Computed values

In experiments on NbC (Fm-3m), the zone-centre TO phonon is 17 THz (zone-centre optical mode, TO and LO not distinguished). r²SCAN+D3 gives rock-salt niobium(IV) carbide a ν_TO(Γ) of 522 cm-1. HLE17 predicts that Pd3P2S8 in P-3m1 (on the r2SCAN+rVV10 structure) has a computed direct band gap of 1.79 eV.